First-principles data

Zr2InGa (space group P4/mmm) was studied in HISS, where its V/N equals 20 Å3/atom.
Within GGA-PBEsol, NaLiSrSiO4 (space group I-4) ((001) plane strained biaxially by -3%) is found to have a V/N of 12 Å3/atom.
Within r²SCAN, In3AlAs4 (space group Pmm2) is found to have a V/N of 27 Å3/atom.
YAg2Al (space group P63/mmc) was studied in GGA-PBEsol, where its V/N equals 20 Å3/atom.